According to DFT (r2SCAN), Ir3PtB3 [R-3] has an average Bader volume of Ir of 17.1 Å³, an average Bader volume of Pt of 15.9 Å³ and an average Bader volume of B of 6.5 Å³.
According to DFT (r2SCAN), Ba₂GeSi [Amm2, orthorhombic] has an unscreened free-electron (Drude) plasma energy of 1.77 eV, a minimum principal-axis bare plasma energy ħω_p,min of 1.26 eV, a lowest plasmon frequency of 10.65 eV, a solar absorptance of an opaque sample of 61 %, a visible transmittance T_vis at a film thickness of 10 nm of 31 % and a hyperbolic window width of 0.00 eV.
According to hybrid DFT (HSE06), Rh₂Ge [P6₃/mmc, hexagonal] has a calculated band gap of 0.0 eV.
At the r²SCAN+U level, Ca₃Mg₂Fe(CO₃)₆ [P-1, triclinic] shows a bulk modulus B_0 of 99 GPa.
According to hybrid DFT (HSE06), Ba₂LaV₃O₁₁ [P2₁/c, monoclinic] has a calculated E_g (direct) of 5.15 eV and a bandgap calculated with spin–orbit coupling (SOC) of 5.13 eV.
According to hybrid DFT (HSE06), Sr5Cr3O12F [P21] has a largest unsigned sphere-projected magnetic moment among chromium sites of 0.78 Bohr magnetons.
At the DFT (r2SCAN) level, Mo₅Ge₃ [I4/mcm, tetragonal] shows an electronic DOS at the Fermi energy of 0.53 per eV per atom.
According to r²SCAN+rVV10, Tl3TeCl [C2/m] has a ΔH_f of -0.6 eV/atom.